Calculated properties

PBEsol on r2SCAN geometries run on hexagonal TiB2 (P6/mmm, No. 191), In diffusion by exchange with a vacancy, substitutional on the Ti site, paired with V_Ti (remark: the same calculation in r2SCAN missed its lab check; may not be converged with the cell's size) finished: activation energy of diffusion at a fixed vacancy concentration = 5.56 eV